Compound  Symmetry  System  Theory  Result
NbAl2W12  I4/m  -  DFT-PBEsol  bulk modulus 274 GPa
Pt₂ScZn₃  P6/mmm, hexagonal  Vac_{Sc}[0] defect, 36-atom simulation cell, with respect to the elemental phases  r2SCAN+SOC  defect formation energy 4.10 eV
Ag₄LaZn₈  C2/m, monoclinic  Znᵢ[0] defect, cell size N_atoms = 26  DFT-PBEsol  density of states within about 0.4 eV of the Fermi level 0.364 states/eV per atom
O₄SbV  I4₁md, tetragonal  neutral vanadium-on-antimony antisite, cell size N_atoms = 24  DFT (r2SCAN)  mean outward shift of the defect site's first shell of neighbours 0.013 Å; largest shift of a host atom 0.050 Å